DFT results

DFT (r2SCAN) run on hilgardite-1A (Ca2B5O9Cl·H2O) (space group P1) finished: refractive index for light polarized at θ = 42° from z and φ = 79° from x = 1.637, refractive index for light polarized at θ = 48° from z and φ = −104° from x = 1.647, refractive index for light polarized at θ = 88° from z and φ = −13° from x = 1.684
DFT (r2SCAN) run on TeS2 (space group C2) finished: refractive index for light polarized at θ = 87° from z and φ = 180° from x = 2.530, refractive index for light polarized along the b axis = 2.944, refractive index for light polarized at θ = 3° from z and φ = 0° from x = 3.436